First-principles data

monoclinic ordered Ga₀.₂Al₀.₈P₀.₄As₀.₆ (Cm), In-for-Al substitution (In_Al) (site 3 of 4), substituted fraction x = 1/12 by HSE06 -> computed largest gap near EF 2.167 eV, computed HOMO-LUMO energy gap ΔEHL 2.167 eV
orthorhombic ScAsS₃ (Pnma) by r²SCAN+rVV10 -> computed largest gap near EF 1.037 eV, computed HOMO-LUMO energy gap ΔEHL 1.037 eV
RbKAgP (P21/m), neutral K vacancy, 32-atom cell by HSE06 (remark: doubtful: the k-mesh, or the interpolation on it, may be too coarse) -> computed largest gap near EF 1.499 eV
wurtz-stannite MgCu₂SiSe₄, Ag-for-Si substitution (Ag_Si), substituted fraction x = 1/4 by HSE06 -> computed largest gap near EF 1.787 eV, computed HOMO-LUMO energy gap ΔEHL 0.000 eV
trigonal Bi₂SSeCl₂ (P3m1), Y-for-Bi substitution (Y_Bi) (next to 3 Cl and 3 Se), substituted fraction x = 1/8 by HSE06+D3 -> computed largest gap near EF 2.126 eV, computed HOMO-LUMO energy gap ΔEHL 2.126 eV
orthorhombic Rb₂PbO₃ (rubidium lead oxide) (Pnma), In-for-Pb substitution (In_Pb), substituted fraction x = 1/4 by DD-RSH-CAM (remark: doubtful) -> computed largest gap near EF 3.939 eV
rhombohedral MgHfO₃ (magnesium hafnium oxide) (R3̄), neutral Hf self-interstitial (Hfᵢ), 40-atom supercell by M11 -> computed largest gap near EF 5.443 eV, computed HOMO-LUMO energy gap ΔEHL 0.000 eV, total spin moment ms of the cell 2 μ_B, maximum local spin moment 0.919 μ_B
monoclinic CaMnGe₂O₇ (C2), F-for-O substitution (F_O) (site 2 of 4), substituted fraction x = 1/21 by HSE06 -> computed largest gap near EF 2.754 eV, computed HOMO-LUMO energy gap ΔEHL 2.754 eV, total spin moment ms of the cell 10 μ_B, maximum local spin moment 3.468 μ_B
Cs2TiBr5I (I4mm), neutral Cs vacancy, 36-atom cell by GAM -> computed largest gap near EF 1.104 eV, computed HOMO-LUMO energy gap ΔEHL 0.000 eV
orthorhombic Fr₂TlTaO₄ (francium thallium tantalum oxide) (Imm2), neutral Tl-on-Ta antisite defect (Tl_Ta), 32-atom supercell by optB88-vdW -> computed largest gap near EF 1.814 eV, computed HOMO-LUMO energy gap ΔEHL 0.067 eV
Hg2SiTe4 (I-42m), neutral Hg-on-Si antisite, 35-atom cell by r²SCAN -> computed largest gap near EF 0.927 eV, computed HOMO-LUMO energy gap ΔEHL 0.000 eV
monoclinic AgNCO (P2₁/m), Se-for-Ag substitution (Se_Ag), substituted fraction x = 1/8 by r²SCAN -> computed largest gap near EF 2.333 eV, computed HOMO-LUMO energy gap ΔEHL 0.158 eV